Computed values

Compound  Case  Functional  Remark  (+2/+1) charge transition level above the VBM of 4H-SiC [eV]
O vacancy defect near the polar-face SiO2/4H-SiC interface, model no. 3  0.8 Å from interface 1 on the amorphous SiO2 side, Si-face (0001) 4H-SiC/SiO2 interface  HSE06 hybrid DFT  one site in one model; a metastable level; this method missed its lab check  0.64